Simulation summary

## Ag2CuAl in Cm
PET-OMat-S (machine-learned potential) results
compression modulus: 103 GPa

## ordered In0.25Ga0.75Se in Pm
PBE+D3(BJ) results
compression modulus: 30 GPa

## K2Na3Ag3Se4 in Cm
SevenNet-0 (machine-learned potential) results
compression modulus: 19 GPa

## ScNbCo2Sb2 in R3m
PET-OMat-S (machine-learned potential) results
compression modulus: 136 GPa

## PtPdNi2SiGe3 in Pm
MACE-MPA-0 (machine-learned potential) results
compression modulus: 129 GPa

## ordered PbSe0.8Te0.2 in R-3m
PET-OMat-S (machine-learned potential) results
compression modulus: 43 GPa

## Bi2Sb4Se2Te7 in Cm
SevenNet-0+D3(BJ) (machine-learned potential) results
compression modulus: 43 GPa

## ordered Sn0.5Si0.5O2 in C2
GGA-PBE results
compression modulus: 18 GPa

## AuGaGeTe4 in I-4
MACE-MPA-0 (machine-learned potential) results
compression modulus: 27 GPa

## FeNi2 in I4/mmm
PET-OMat-S (machine-learned potential) results
compression modulus: 164 GPa

## Li8Na4HgPb3 in Pm-3m
PET-OMat-S (machine-learned potential) results
compression modulus: 20 GPa

## Fe3PtNi2 in C2/m
EAM (force field) results
compression modulus: 162 GPa